Computed values

Task: estimate the DD-RSH-CAM result for Li_Hf in monoclinic hafnium(IV) oxide (space group P2₁/c).
Answer: dNN(Li–O) at q = +1 1.89 Å, Li displacement from the ideal lattice site, charge state +1 0.79 Å, dNN(Li–O) at q = 0 1.89 Å, Li displacement from the ideal lattice site, charge state 0 0.59 Å, dNN(Li–O) at q = -1 1.92 Å and Li displacement from the ideal lattice site, charge state -1 0.37 Å